Within GGA-PBEsol, L12 Cu₃Au (Pm3̄m) is found to have a lattice parameter a of 3.731 Å, a density ρ of 12.39 g/cm^3, an average nearest-neighbor distance of 2.638 Å and a shortest interatomic distance of 2.638 Å. In experiments on Cu3Au (Pm-3m), a = 3.76 Å (Cu3Au type (L1_2)).
O substituting for F in Sr2SbF (P4/mmm) (12.5% O) was studied in GGA-PBEsol, where its lattice parameter a equals 5.141 Å, its cell length c equals 4.304 Å, its average distance from the impurity site to the 4 nearest atoms equals 2.408 Å and its relative variation of the volume per atom equals -0.336 %.
Within GGA-PBEsol, a Hg atom occupying a Cd lattice site in Ga₂CdGeN₄ (I4̄) (+1.5% biaxial strain in the (001) plane, 1/4 doping) is found to have a lattice parameter a of 4.660 Å, a cell length c of 9.103 Å, an average distance from the impurity site to the 4 nearest atoms of 2.243 Å and a relative variation of the volume per atom of 0.287 %.
ZnLiSb (Pmmn) (+0.5% biaxial strain in the (100) plane) was studied in GGA-PBE, where its lattice parameter a equals 4.298 Å, its unit-cell parameter b equals 4.329 Å and its cell length c equals 6.815 Å.
Within GGA-PBEsol, ZnSiO₃ (R32) is found to have a lattice parameter a of 4.918 Å and a cell length c of 12.80 Å.
Sn2STe (Cm) was studied in GGA-PBEsol, where its lattice parameter a equals 7.382 Å, its unit-cell parameter b equals 4.262 Å, its cell length c equals 7.317 Å, its density ρ equals 6.082 g/cm^3, its average nearest-neighbor distance equals 2.943 Å and its cell angle beta (conventional cell) equals 109.6 °.
Sn₂Hf₂S₇Se (Cm) was studied in r²SCAN, where its lattice parameter a equals 12.83 Å, its unit-cell parameter b equals 7.358 Å and its cell length c equals 7.362 Å.
Within GGA-PBE, a Sb atom occupying a Bi lattice site (next to 2 Li and 9 Na) in Bi₂Li₃Na₃ (P6̄m2) (substituted fraction x = 1/6) is found to have a lattice parameter a of 5.164 Å, a cell length c of 9.195 Å, an average distance from the impurity site to the 11 nearest atoms of 3.185 Å and a relative variation of the volume per atom of -1.162 %.
Within GGA-PBEsol, AlScYN₃ (Imm2) is found to have a lattice parameter a of 3.142 Å, a unit-cell parameter b of 4.630 Å, a cell length c of 9.442 Å, a density ρ of 4.905 g/cm^3, an average nearest-neighbor distance of 2.153 Å and a mean interatomic distance between scandium and its 6 nearest neighbouring atoms of 2.256 Å.
A Pb atom occupying an In lattice site (site 1 of 5) in In₅As₄Sb (Cm) (10% Pb doping) was studied in GGA-PBEsol, where its lattice parameter a equals 14.59 Å, its unit-cell parameter b equals 4.411 Å, its cell length c equals 10.76 Å, its average distance from the impurity site to the 4 nearest atoms equals 2.787 Å and its relative variation of the volume per atom equals 2.224 %.
Al substituting for Si (site 1 of 4) in SiO2 (P1) (1 in 8) was studied in GGA-PBEsol, where its lattice parameter a equals 4.947 Å, its unit-cell parameter b equals 7.156 Å, its cell length c equals 7.166 Å, its average distance from the impurity site to the 4 nearest atoms equals 1.744 Å and its relative variation of the volume per atom equals 2.311 %.
TiZrN₂Cl₂ (Pmm2) was studied in PBE+D3(BJ), where its lattice parameter a equals 3.394 Å, its unit-cell parameter b equals 4.026 Å, its cell length c equals 7.921 Å, its density ρ equals 3.651 g/cm^3, its average nearest-neighbor distance equals 2.208 Å and its average interlayer spacing equals 7.921 Å.